SnHfO4 (#113); PBE (remark: doubtful: it includes the strain energy of another functional's geometry); formation energy: -2.56 eV per atom
Cd2SiGeAs4 (#82); LDA (remark: doubtful: it includes the strain energy of another functional's geometry); formation energy: -0.06 eV per atom